First-principles data

crystal, symmetry, system, functional, remark, result
In4NAs2Bi, I-4, -, PBEsol, -, shear modulus (VRH average) 21.36 GPa; VRH-averaged elastic modulus E 57.27 GPa; c11 81.26 GPa; c12 50.02 GPa; c13 50.01 GPa; c33 77.34 GPa
Ag2ZnSiSe4, I-4, -, PBEsol, without LO-TO splitting, highest optical phonon frequency at Γ 385 cm^-1
ordered MnFeHf0.5Zr0.5Si2, C222, shear strain of +1.8% between the [010] and [001] directions, PBEsol, -, lowest zone-centre optic mode frequency (negative when imaginary) 99.86 cm^-1
ordered PbSe0.2Te0.8, C2/m, "(010) biaxial strain, ε = +3%", PET-OMat-S (machine-learned potential), -, E_strained − E_unstrained 12.20 meV atom⁻¹; mean biaxial stress (tension positive) 1.834 GPa